Computed values

Q: What does binary-encounter-Bethe (BEB) theory on Hartree-Fock orbitals with an ωB97M-V threshold give for gaseous Rh(C2H4)2 (name: bis(ethylene)rhodium) (remark: not checked against measurements; Hartree-Fock's electronic state may differ from DFT's)?
A: The total electron-impact ionization cross section at 8 eV is 0.0815 Å², the total electron-impact ionization cross section at 10 eV is 0.609 Å², the total electron-impact ionization cross section at 12 eV is 1.76 Å², the total electron-impact ionization cross section at 15 eV is 3.75 Å², the total electron-impact ionization cross section at 20 eV is 7.28 Å² and the total electron-impact ionization cross section at 30 eV is 12.3 Å².

Task: estimate the binary-encounter-Bethe (BEB) theory on Hartree-Fock orbitals with an ωB97M-V threshold result for gaseous TiMeCl (name: chloro(methyl)titanium) (remark: not checked against measurements; Hartree-Fock's electronic state may differ from DFT's).
Answer: total electron-impact ionization cross section at 8 eV 0.0383 Å², total electron-impact ionization cross section at 10 eV 0.244 Å², total electron-impact ionization cross section at 12 eV 0.631 Å², total electron-impact ionization cross section at 15 eV 2.03 Å², total electron-impact ionization cross section at 20 eV 4.54 Å² and total electron-impact ionization cross section at 30 eV 7.58 Å²

Task: estimate the binary-encounter-Bethe (BEB) theory on Hartree-Fock orbitals with an ωB97M-V threshold result for gaseous Ni(PMe3) (name: (trimethylphosphine)nickel) (remark: not checked against measurements; its ionization threshold is unsure; Hartree-Fock's electronic state may differ from DFT's; a ground state's spin is unsure).
Answer: total electron-impact ionization cross section at 8 eV 0.843 Å², total electron-impact ionization cross section at 10 eV 1.39 Å², total electron-impact ionization cross section at 12 eV 1.83 Å², total electron-impact ionization cross section at 15 eV 2.86 Å², total electron-impact ionization cross section at 20 eV 5.57 Å² and total electron-impact ionization cross section at 30 eV 9.96 Å²

Task: estimate the binary-encounter-Bethe (BEB) theory on Hartree-Fock orbitals with an ωB97M-V threshold result for gaseous Nb(O)Me2 (name: dimethyloxoniobium) (remark: not checked against measurements; Hartree-Fock's electronic state may differ from DFT's).
Answer: total electron-impact ionization cross section at 8 eV 0.0457 Å², total electron-impact ionization cross section at 10 eV 0.293 Å², total electron-impact ionization cross section at 12 eV 0.685 Å², total electron-impact ionization cross section at 15 eV 1.78 Å², total electron-impact ionization cross section at 20 eV 4.60 Å² and total electron-impact ionization cross section at 30 eV 8.32 Å²

Task: estimate the binary-encounter-Bethe (BEB) theory on Hartree-Fock orbitals with an ωB97M-V threshold result for gaseous Mo(CO)(NO) (name: carbonyl(nitrosyl)molybdenum) (remark: not checked against measurements; its ionization threshold is unsure; Hartree-Fock's electronic state may differ from DFT's; a ground state's spin is unsure).
Answer: total electron-impact ionization cross section at 8 eV 0.0875 Å², total electron-impact ionization cross section at 10 eV 0.369 Å², total electron-impact ionization cross section at 12 eV 1.04 Å², total electron-impact ionization cross section at 15 eV 2.09 Å², total electron-impact ionization cross section at 20 eV 4.04 Å² and total electron-impact ionization cross section at 30 eV 7.14 Å²

Task: estimate the binary-encounter-Bethe (BEB) theory on Hartree-Fock orbitals with an ωB97M-V threshold result for gaseous Al(SH)2 (name: bis(sulfanyl)aluminium) (remark: not checked against measurements).
Answer: total electron-impact ionization cross section at 8 eV 0.0183 Å², total electron-impact ionization cross section at 10 eV 0.408 Å², total electron-impact ionization cross section at 12 eV 1.26 Å², total electron-impact ionization cross section at 15 eV 3.12 Å², total electron-impact ionization cross section at 20 eV 6.08 Å² and total electron-impact ionization cross section at 30 eV 9.38 Å²

Task: estimate the binary-encounter-Bethe (BEB) theory on Hartree-Fock orbitals with an ωB97M-V threshold result for gaseous AlH(PH3) (name: hydrido(phosphine)aluminium) (remark: not checked against measurements).
Answer: total electron-impact ionization cross section at 8 eV 0.309 Å², total electron-impact ionization cross section at 10 eV 1.36 Å², total electron-impact ionization cross section at 12 eV 2.47 Å², total electron-impact ionization cross section at 15 eV 3.91 Å², total electron-impact ionization cross section at 20 eV 6.26 Å² and total electron-impact ionization cross section at 30 eV 8.71 Å²

Task: estimate the binary-encounter-Bethe (BEB) theory on Hartree-Fock orbitals with an ωB97M-V threshold result for gaseous Ni(MeCp) (name: (methylcyclopentadienyl)nickel) (remark: not checked against measurements; Hartree-Fock's electronic state may differ from DFT's).
Answer: total electron-impact ionization cross section at 8 eV 0.385 Å², total electron-impact ionization cross section at 10 eV 1.29 Å², total electron-impact ionization cross section at 12 eV 2.14 Å², total electron-impact ionization cross section at 15 eV 3.61 Å², total electron-impact ionization cross section at 20 eV 6.73 Å² and total electron-impact ionization cross section at 30 eV 11.5 Å²